Compound, Space group, System, Functional, γ_surf [J m-2]
B2C2Mg, #64, "(111) surface plane, terminated by B over C, B, C and BC", r²SCAN, 1.94
Co4N, Pm-3m, "(110) surface, ending in half a plane of Co2N over 2 Co", r²SCAN, 2.06